Computed values

1. O₆PbSnZr₂ in P4/mmm: revPBE (remark: doubtful) directional harmonic mean hole mass ⟨1/mh*⟩⁻¹ 0.478 m0
2. Al₂BaO₆Ti in R32: DFT-PBEsol calculated bandgap 1.6 eV
3. La2YLuO6 in P3m1: DFT-PBE (remark: doubtful) directional harmonic mean hole mass ⟨1/mh*⟩⁻¹ 1.218 m0
4. HfN₂W in P4/mmm: PW91 calculated bandgap 0.0 eV
5. AgCuInIr in Pmmm, -1.5% biaxial strain in the (001) plane: vdW-DF-C09 mean atomic volume 15 A^3/atom
6. HfLi₈O₆ in R3̄: DFT-PBEsol (remark: without LO-TO splitting) top zone-centre optical mode 679 cm⁻¹
7. rutile-type manganese(II) fluoride: DFT-PBEsol calculated direct gap Eg,dir 1.976 eV [observed: band gap = 9.0 eV (rutile)]
8. O₅SbTa in P2/m: DFT-PBEsol directional harmonic mean hole mass ⟨1/mh*⟩⁻¹ 1.509 m0, G_VRH 68.84 GPa, Young's modulus E in the Hill approximation 178.9 GPa
9. AgCuPtTa in Pmmm: EAM (force field) G_VRH 37.75 GPa, Young's modulus E in the Hill approximation 105.0 GPa, ν (Hill average) 0.391, longitudinal sound speed in the polycrystalline material 3.805 km s⁻¹, transverse sound velocity vt of the polycrystalline aggregate 1.613 km s⁻¹, θD from elastic constants 217.0 K
10. Ga₆LiPd in P4/mmm: MACE-MPA-0 (machine-learned potential) (remark: doubtful: it relaxed to a cell whose proportions differ from the given one's by over 8%) lowest zone-centre optic mode frequency (negative when imaginary) -52.87 cm⁻¹
11. FeMnTiV in P4mm, at 10 GPa: DFT-PBEsol average electron speed at the Fermi level 3.677 10⁵ m/s
12. GeOs in P2₁3, on the lattice of OsSi: DFT-PBEsol mean nearest-neighbor separation 2.416 Å, avg. NN distance at the Ge site (4 neighbors) 2.441 Å
13. Tl6TeO6 in R-3: DFT-PBE formation enthalpy -0.8 eV per atom
14. C₂TaTi in R3̄m: rSCAN mean atomic volume 11 A^3/atom
15. HgMgS₂ in P4̄m2: DFT-PBEsol incompressibility 59 GPa
16. Bi2Sr2MgCu2O8 in I4/mmm: PBE+D3 (remark: doubtful) average DOS within approximately ±0.4 eV of the Fermi level 0.162 states/eV per atom